First-principles data

Calculations on the etch step (*CH2)2(*O)SiF + HCl(g) → (*CH2)2SiClF + *OH (HCl breaking the Si-O back bond; CH2 in place of two of the site's O neighbours) on α-cristobalite SiO₂(101) surface with 4.9 single silanols/nm² (1.63 nm² cell) with HSE06-D3(BJ)//r2SCAN+rVV10 with a CCSD(T) cluster correction (remark: r2SCAN+rVV10 missed its lab check on barriers; a higher saddle may lie on the way; the saddle covers only a later part of the step; the saddle covers only part of the step) yield an E_act (adsorbed reactants → TS) of 2.22 eV, a ΔE_TS vs. isolated reactants of 1.73 eV and a reverse activation energy of 1.19 eV.
With RPBE//r2SCAN+rVV10, we obtain for the reaction AsH3(g) + H* → AsH2* + H2(g) (exchange with a surface group; the two bonds swap partners) at a surface Si atom on Si(110) surface with H termination (1.25 nm² cell) (remark: not checked against measurements) a barrier height referenced to the adsorbed state of 2.14 eV, an energy of the transition state above the separated reactants of 2.22 eV, a reverse activation barrier measured from the adsorbed final state of 2.23 eV and an overall activation energy, largest rise from any state to a later one, with desorption included of 2.22 eV.